First-principles data

crystal	symmetry	functional	refractive index at 589 nm (along a)	refractive index at 589 nm (along b)	refractive index at 589 nm (along c)
copper magnesium cobalt oxide (CuMgCoO₄)	Imma	r²SCAN+U shifted to the HSE06 gap	2.52	2.59	2.67